Calculated properties

r2SCAN predicts that ZrAuZn$_{11}$ (space group C2/m) has a resistivity times mean free path along worst axis of 25.4 ×10⁻¹⁶ Ω m².
r2SCAN predicts that NiRh4Zn (space group C2/m) has a resistivity times mean free path along worst axis of 11.4 ×10⁻¹⁶ Ω m² and a spin polarisation of current of -3 %.
r2SCAN predicts that Pd$_{12}$Al$_3$Sb (space group P4/mmm) has a resistivity times mean free path along worst axis of 18.6 ×10⁻¹⁶ Ω m².
r2SCAN predicts that YRh$_2$Zn$_{10}$ (space group Fmmm) has a resistivity times mean free path along worst axis of 13.3 ×10⁻¹⁶ Ω m².
r2SCAN predicts that V$_2$WAl (space group Ama2) has a resistivity times mean free path along worst axis of 17.4 ×10⁻¹⁶ Ω m² and a spin polarisation of current of -48 %.
r2SCAN gives YZr (space group Cmcm) a resistivity times mean free path along worst axis of 20.5 ×10⁻¹⁶ Ω m².
r2SCAN gives LaAgSbO (space group P4/nmm) a resistivity times mean free path along worst axis of 772 ×10⁻¹⁶ Ω m².
r2SCAN+rVV10 gives Y$_3$ZnTe (space group C2/m) a resistivity times mean free path along worst axis of 120 ×10⁻¹⁶ Ω m².